DFT results

Calculations on perovskite-type BaTiO3 in which calcium replaces 6 of the barium atoms in 8 formula units (space group P42mc, single quasi-random configuration, relaxed stress-free cell) with r²SCAN+rVV10 (remark: not checked against measurements) yield a mean bond distance around Ca of 2.503 Å, a shortest Ca–ligand distance of 2.350 Å, an effective number of nearest neighbors around Ca of 8.1, a maximum displacement d_max of Ca from its ideal site of 0.45 Å, a mean bond distance around Ba of 2.778 Å and a shortest Ba–ligand distance of 2.580 Å.